Calculated properties

* clean GaSb(110), reaction P (adatom) + Sb (top layer) → P (top layer) + Sb (adatom) (incorporation of an adatom), 1.58 nm² cell: r²SCAN+rVV10 (remark: includes a rearrangement of the surface) mean length of the P atom's bonds to the host (in the top layer) 2.34 Å